First-principles data

With r2SCAN+SOC, we obtain for a (101)-oriented surface of tetragonal vanadium molybdenum boride (VMo2B2) in P4/mbm (5.5 Å film) a work function φ of 3.97 eV.
Calculations on a (100)-oriented surface of triclinic TaW intermetallic in P-1 (10.5 Å film) with DFT (r2SCAN) yield a work function φ of 3.93 eV.
With DFT (LDA), we obtain for the (111) surface of Ni6In2N in Fm-3m (13.0 Å film) a work function φ of 4.89 eV.
Calculations on a (001)-oriented surface of monoclinic Au6Cu5In intermetallic in P2/m (19.9 Å film) with DFT-PBEsol yield a work function φ of 5.11 eV.
Calculations on the (001) surface of Ir2NiO6 in P42/mnm (13.9 Å film) with DFT (LDA) yield a work function φ of 6.16 eV.
Calculations on a (110)-oriented surface of tetragonal Mo5Pt4 intermetallic in I4/mmm (17.7 Å film) with hybrid DFT (HSE06) yield a work function φ of 4.51 eV.
Calculations on a (11-20)-oriented surface of trigonal strontium aluminum hydride (SrAl2H2) in P-3m1 (6.8 Å film) with DFT (r2SCAN) yield a work function φ of 3.68 eV.
With r2SCAN+SOC, we obtain for a (110)-oriented surface of tetragonal NbCu2Zn3 intermetallic in P4/mmm (6.0 Å film) a work function φ of 4.50 eV.
With DFT-PBEsol, we obtain for a (010)-oriented surface of orthorhombic titanium oxide (Ti6O) in Cmmm (8.1 Å film) a work function φ of 3.57 eV.
With DFT (r2SCAN), we obtain for a (110)-oriented surface of tetragonal Ta2Mo intermetallic in I4/mmm (6.8 Å film) a work function φ of 4.74 eV.
Calculations on a (110)-oriented surface of tetragonal Ni3AgAl4 intermetallic in P4/mmm (8.1 Å film) with hybrid DFT (HSE06) yield a work function φ of 4.67 eV.
Calculations on a (10-11)-oriented surface of rhombohedral Hf6Zn7 intermetallic in R-3m (4.4 Å film) with DFT (r2SCAN) yield a work function φ of 3.61 eV.